DFT results

Within DFT (r2SCAN), Mg at the Ir(111)/β-Si<sub>3</sub>N<sub>4</sub>(0001) coincidence interface (most favorable segregation site, 1 solute per 1.60 nm², supercell with 25:3 surface cells, rotation angle 30°, in-plane strains in Si<sub>3</sub>N<sub>4</sub> of 3.2% and 3.2%) (remark: an idealized interface, with no sites tried inside the Si3N4) is found to have a shortest Mg-N distance from the solute of 2.10 Å, a shortest Mg-Si distance from the solute of 2.83 Å, a Bader charge of the Mg solute of 1.73 e, an atomic magnetic moment of the Mg solute, Hirshfeld partitioning of 0.00 μ_B and a V<sub>Voronoi</sub> of the Mg solute of 13.9 Å³.